First-principles data

We ran PBEsol (partly with r2SCAN force constants) + T-matrix and Boltzmann transport on Si on Ga's site in ZnInGaO4 [R3m] (ordered model, charge +1, no free-carrier scattering, 1e20 defects/cm³, averaged over directions) (remark: the same calculation in r2SCAN missed its lab check on dopants that give free carriers; the real, disordered material conducts heat much less well) and found that its LTC at 300 K with the defect modelled solely by its mass difference ΔM is 22.8 W/mK. We ran r2SCAN + T-matrix and Boltzmann transport on Mg-site Al (AlMg) in rocksalt magnesium oxide (defects of charge +1 at 1 × 10²⁰ cm⁻³, no scattering by free electrons or holes) (remark: this method missed its lab check on dopants that give free carriers; the defect's scattering is probably a little low) and found that its lattice thermal conductivity at 300 K with defect scattering from force-constant changes only is 49.8 W/mK.